First-principles data

Ba$_2$Mn$_5$Ge$_4$ [C2/m] / r2SCAN meta-GGA / average Ba Bader charge 1.28 e / average Mn Bader charge 0.47 e / average Ge Bader charge -1.23 e
RbLuFeS$_3$ [P2$_1$/m] / r2SCAN+rVV10 / formation energy -1.6 eV/atom
La$_6$MgZn$_5$ [Immm] / r2SCAN meta-GGA / average QTAIM atomic volume of La 26.8 Å^3 / average QTAIM atomic volume of Mg 22.1 Å^3 / average QTAIM atomic volume of Zn 28.5 Å^3
Cu$_2$GeSeS$_2$ [Imm2] / r2SCAN meta-GGA / EFG V$_{zz}$ (Cu) 3.22 ×10²¹ V/m² / η of the EFG at Cu 0.16 / modulus of the copper nuclear quadrupole coupling e²Qq/h 17.1 MHz / highest-frequency Cu NQR line 8.60 MHz / EFG V$_{zz}$ (Ge) -6.84 ×10²¹ V/m² / η of the EFG at Ge 0.55
Sc5Ir4Pt [P4/mmm] / r2SCAN meta-GGA / average volume per atom 17 Å3/atom
La$_2$Ir$_7$Al$_{12}$ [P$\bar{6}$] / r2SCAN meta-GGA / average volume per atom 17 Å3/atom
Sr$_5$Cu$_2$In [I4/mcm] / r2SCAN meta-GGA / C$_{abs}$/V of a small sphere in water (400–700 nm) 43 μm²/μm³ / C$_{abs}$/V of a small sphere in water (700–1350 nm) 7.2 μm²/μm³
Ag$_4$AuSb [Pm] / r2SCAN meta-GGA / average Ag Bader charge 0.08 e / average Au Bader charge -0.33 e / average Sb Bader charge -0.01 e